compound  symmetry  system  experimental value  theory  result
chalcopyrite silver gallium sulfide  I-42d, No. 122  ε_biax = +3.6% in the (100) plane  unstrained AgGaS2 (chalcopyrite, I-42d): refractive index 2.4 (mid-infrared)  SCAN  E_onset (α = 10 μm⁻¹) 2.733 eV; reflectance at 589 nm 22.90 %; n at 589 nm 2.824; extinction coefficient κ (λ = 589 nm) 0.171; n at 193 nm 2.464; extinction coefficient κ (λ = 193 nm) 1.554
AlCu2Ta  P63/mmc, No. 194  -  -  HSE06 hybrid DFT  DOS within ~0.2 eV of E_F 0.181 states/eV per atom
ZnGeF6  P-31c  -  -  r2SCAN meta-GGA  average electron effective mass 0.51 m₀
Pd8Zr  I4/mmm, No. 139  at a pressure of 4 GPa  -  r2SCAN meta-GGA  theoretical electronic band gap 0.0 eV